First-principles data

C₂In₄SSn (space group No. 187) by PET-MAD-S 1.6 (machine-learned potential) (remark: without LO-TO splitting) -> highest phonon wavenumber at q = 0 (without LO–TO splitting) 409 1/cm
Cs₂GeMgS₄ (space group No. 121) by BLYP+D3 (remark: without LO-TO splitting) -> highest phonon wavenumber at q = 0 (without LO–TO splitting) 356 1/cm
IrSbZr (space group No. 189) by PET-MAD-S 1.6 (machine-learned potential) (remark: without LO-TO splitting) -> highest phonon wavenumber at q = 0 (without LO–TO splitting) 223 1/cm
CoO₆PtSr₃ (space group No. 167) by PET-OMat-S (machine-learned potential) (remark: without LO-TO splitting) -> highest phonon wavenumber at q = 0 (without LO–TO splitting) 611 1/cm
Al₃AsInSb₃ (space group No. 38) by GGA-PBEsol (remark: without LO-TO splitting) -> highest phonon wavenumber at q = 0 (without LO–TO splitting) 338 1/cm
H₅InRb₂ (space group No. 123) by GGA-PBEsol (remark: without LO-TO splitting) -> highest phonon wavenumber at q = 0 (without LO–TO splitting) 1329 1/cm
NSc₂Ti₆ (space group No. 164) by HSE03 (remark: without LO-TO splitting) -> highest phonon wavenumber at q = 0 (without LO–TO splitting) 580 1/cm
CuFe₃Pt₁₂ (space group No. 123) by SevenNet-0 (machine-learned potential) (remark: not the ground state; without LO-TO splitting) -> highest phonon wavenumber at q = 0 (without LO–TO splitting) 176 1/cm
Ir₂Sc₃Zn (space group No. 123) by GGA-PBEsol (remark: without LO-TO splitting) -> highest phonon wavenumber at q = 0 (without LO–TO splitting) 323 1/cm
AgRe₂ (space group No. 69) by PET-OMAD-S (machine-learned potential) (remark: without LO-TO splitting) -> highest phonon wavenumber at q = 0 (without LO–TO splitting) 206 1/cm
CaGa₂Se₂Te₂ (space group No. 66) by PET-OMAD-S (machine-learned potential) (remark: without LO-TO splitting) -> highest phonon wavenumber at q = 0 (without LO–TO splitting) 257 1/cm
Au2ZnSnS4 (space group I-42m) by PET-MAD-S 1.6 (machine-learned potential) (remark: without LO-TO splitting) -> highest phonon wavenumber at q = 0 (without LO–TO splitting) 309 1/cm
La₂Mn₁₇ (space group No. 166) by GGA-PBEsol (remark: doubtful; without LO-TO splitting) -> highest phonon wavenumber at q = 0 (without LO–TO splitting) 329 1/cm
KClF6 (space group R-3m) by BLYP+D3 (remark: without LO-TO splitting) -> highest phonon wavenumber at q = 0 (without LO–TO splitting) 621 1/cm
Tl2H4AsPO8 (space group C2) by MACE-MPA-0 (machine-learned potential) (remark: without LO-TO splitting) -> highest phonon wavenumber at q = 0 (without LO–TO splitting) 2595 1/cm
AcAuTeO6 (space group P312) by SevenNet-l3i5 (machine-learned potential) (remark: without LO-TO splitting) -> highest phonon wavenumber at q = 0 (without LO–TO splitting) 624 1/cm